* the reaction SiN* → N* + Si* on Si-terminated TaSi2(10-12): harmonic transition-state theory on RPBE//rev-vdW-DF2 log10 of the forward rate constant in s⁻¹ (200 °C) 2.1, log10 of the forward rate constant in s⁻¹ (300 °C) 4.0, log10 of the forward rate constant in s⁻¹ (400 °C) 5.3
* SiH2OH* → SiHOH* + H* on Ru(10-11): harmonic transition-state theory on optB88-vdW//rev-vdW-DF2 (remark: the same calculation in rev-vdW-DF2 missed its lab check on barriers; the barrier may be far too high, as the path may not begin at the reactant's lowest pose) log10 of the forward rate constant in s⁻¹ (200 °C) 7.7, log10 of the forward rate constant in s⁻¹ (300 °C) 8.6, log10 of the forward rate constant in s⁻¹ (400 °C) 9.1, log10 of the backward rate constant in s⁻¹ (300 °C, per site at unit coverages) 6.0
* SiHCl* → SiCl* + H* on Cu(111): harmonic transition-state theory on optB88-vdW//rev-vdW-DF2 (remark: the same calculation in rev-vdW-DF2 missed its lab check on barriers) log10 of the forward rate constant in s⁻¹ (200 °C) 10.1, log10 of the forward rate constant in s⁻¹ (300 °C) 10.5, log10 of the forward rate constant in s⁻¹ (400 °C) 10.9, log10 of the backward rate constant in s⁻¹ (300 °C, per site at unit coverages) 10.4
* reaction Ir(C2H4)2(Cp)* → Ir(C2H4)(Cp)* + C2H4* on Ir(211): harmonic transition-state theory on r2SCAN+rVV10//rev-vdW-DF2 (remark: the same calculation in rev-vdW-DF2 missed its lab check on barriers; it probably has a faster way to split) log10 of the forward rate constant in s⁻¹ (200 °C) 8.9, log10 of the forward rate constant in s⁻¹ (300 °C) 9.9, log10 of the forward rate constant in s⁻¹ (400 °C) 10.5, log10 of the backward rate constant in s⁻¹ (300 °C, per site at unit coverages) -7.3, log10 of the reaction probability per collision from the gas (300 °C) 0.0
* decomposition step of surface-bound cyclic CH2CH2CHCHCH2CHCHCH to cyclic CH2CHCHCHCH2CHCHCH plus adsorbed H on Rh(111): harmonic transition-state theory on r2SCAN+rVV10//rev-vdW-DF2 (remark: the same calculation in rev-vdW-DF2 missed its lab check on barriers; the slab's lower magnetic state isn't used) log10 of the forward rate constant in s⁻¹ (200 °C) 10.1, log10 of the forward rate constant in s⁻¹ (300 °C) 10.6, log10 of the forward rate constant in s⁻¹ (400 °C) 11.0, log10 of the backward rate constant in s⁻¹ (300 °C, per site at unit coverages) 5.4
* N2H4(ads) → 2 NH2(ads) on Ni(111): harmonic transition-state theory on rev-vdW-DF2 (remark: this method missed its lab check on barriers) log10 of the forward rate constant in s⁻¹ (200 °C) 9.0, log10 of the forward rate constant in s⁻¹ (300 °C) 9.8, log10 of the forward rate constant in s⁻¹ (400 °C) 10.4, log10 of the backward rate constant in s⁻¹ (300 °C, per site at unit coverages) -3.7, log10 of the reaction probability per collision from the gas (300 °C) 0.0
* reaction Ru(CH3)F4* + H* → RuF4* + CH4* on Al-terminated RuAl(100): harmonic transition-state theory on optB88-vdW//rev-vdW-DF2 (remark: the same calculation in rev-vdW-DF2 missed its lab check on barriers; the saddle is only one stage's, and another may be higher; a much lower path may exist; DFT didn't follow the whole path) log10 of the forward rate constant in s⁻¹ (200 °C, per site at unit coverages) -3.8, log10 of the forward rate constant in s⁻¹ (300 °C, per site at unit coverages) -0.9, log10 of the forward rate constant in s⁻¹ (400 °C, per site at unit coverages) 1.1, log10 of the backward rate constant in s⁻¹ (300 °C, per site at unit coverages) -4.9
* SiCl3CH3* dissociation to CH3* and SiCl3* on the silicon-terminated (021) surface of C49-phase TiSi2 (a < c < b setting): harmonic transition-state theory on optB88-vdW//rev-vdW-DF2 (remark: the same calculation in rev-vdW-DF2 missed its lab check on barriers) log10 of the forward rate constant in s⁻¹ (200 °C) -6.8, log10 of the forward rate constant in s⁻¹ (300 °C) -3.5, log10 of the forward rate constant in s⁻¹ (400 °C) -1.2, log10 of the backward rate constant in s⁻¹ (300 °C, per site at unit coverages) -8.6, log10 of the reaction probability per collision from the gas (300 °C) -15.6
* reaction TiF4* + AlH3* → AlH3F* + TiF3* on the Al-terminated Al3Ti(110) surface: harmonic transition-state theory on RPBE//rev-vdW-DF2 log10 of the forward rate constant in s⁻¹ (200 °C, per site at unit coverages) 2.5, log10 of the forward rate constant in s⁻¹ (300 °C, per site at unit coverages) 4.3, log10 of the forward rate constant in s⁻¹ (400 °C, per site at unit coverages) 5.6, log10 of the backward rate constant in s⁻¹ (300 °C, per site at unit coverages) 9.0
* SiClCH2CHCH2* → CH2CHCH2* + SiCl* on Si-terminated PtSi(011) (b < a < c): harmonic transition-state theory on rev-vdW-DF2 (remark: this method missed its lab check on barriers; the barrier may be far too high, as the path may not begin at the reactant's lowest pose) log10 of the forward rate constant in s⁻¹ (200 °C) 7.3, log10 of the forward rate constant in s⁻¹ (300 °C) 8.5, log10 of the forward rate constant in s⁻¹ (400 °C) 9.4, log10 of the backward rate constant in s⁻¹ (300 °C, per site at unit coverages) 10.1
* the reaction CH3CH* → CH2CH* + H* on N-terminated ε-TaN(10-11): harmonic transition-state theory on RPBE//rev-vdW-DF2 (remark: the barrier may be too low, as DFT didn't follow the whole path) log10 of the forward rate constant in s⁻¹ (200 °C) 5.8, log10 of the forward rate constant in s⁻¹ (300 °C) 7.0, log10 of the forward rate constant in s⁻¹ (400 °C) 7.8, log10 of the backward rate constant in s⁻¹ (300 °C, per site at unit coverages) 3.3
* the reaction Al(C2H5)3I* → Al(C2H5)2I* + C2H5* on Al-terminated γ-TiAl(110): harmonic transition-state theory on optB88-vdW//rev-vdW-DF2 (remark: the same calculation in rev-vdW-DF2 missed its lab check on barriers) log10 of the forward rate constant in s⁻¹ (200 °C) 7.3, log10 of the forward rate constant in s⁻¹ (300 °C) 8.2, log10 of the forward rate constant in s⁻¹ (400 °C) 8.9, log10 of the backward rate constant in s⁻¹ (300 °C, per site at unit coverages) 6.2
* Mo(CH2CHCH2)* → Mo(CH2CHCH)* + H* on Mo(110): harmonic transition-state theory on RPBE//rev-vdW-DF2 log10 of the forward rate constant in s⁻¹ (200 °C) 5.3, log10 of the forward rate constant in s⁻¹ (300 °C) 6.7, log10 of the forward rate constant in s⁻¹ (400 °C) 7.7, log10 of the backward rate constant in s⁻¹ (300 °C, per site at unit coverages) 3.6
* H atom transfer from adsorbed CH3C(CH2)CH3 to the Si-terminated Mo3Si(110) surface, leaving CH3C(CH2)CH2*: harmonic transition-state theory on r2SCAN+rVV10//rev-vdW-DF2 (remark: the same calculation in rev-vdW-DF2 missed its lab check on barriers) log10 of the forward rate constant in s⁻¹ (200 °C) 7.0, log10 of the forward rate constant in s⁻¹ (300 °C) 7.9, log10 of the forward rate constant in s⁻¹ (400 °C) 8.4, log10 of the backward rate constant in s⁻¹ (300 °C, per site at unit coverages) 8.3, log10 of the reaction probability per collision from the gas (300 °C) -3.0
* decomposition of chemisorbed or physisorbed SiClN(CH3)2 to surface-bound SiN(CH3)2 and Cl on Co/Si-terminated CoSi(100): harmonic transition-state theory on rev-vdW-DF2 (remark: this method missed its lab check on barriers; the saddle has no imaginary mode on a rigid slab; an earlier saddle may be higher) log10 of the forward rate constant in s⁻¹ (200 °C) 9.3, log10 of the forward rate constant in s⁻¹ (300 °C) 10.1, log10 of the forward rate constant in s⁻¹ (400 °C) 10.6
* reaction RhCl(CO)2* + AlCl2* → Rh(CO)2* + AlCl3* on the Al/Rh-terminated RhAl(110) surface: harmonic transition-state theory on optB88-vdW//rev-vdW-DF2 (remark: the same calculation in rev-vdW-DF2 missed its lab check on barriers; close to its periodic image, so may depend on the cell's size; the saddle is only one stage's, and another may be higher; DFT didn't follow the whole path) log10 of the forward rate constant in s⁻¹ (200 °C, per site at unit coverages) 13.0, log10 of the forward rate constant in s⁻¹ (300 °C, per site at unit coverages) 12.8, log10 of the forward rate constant in s⁻¹ (400 °C, per site at unit coverages) 12.6, log10 of the backward rate constant in s⁻¹ (300 °C, per site at unit coverages) 7.4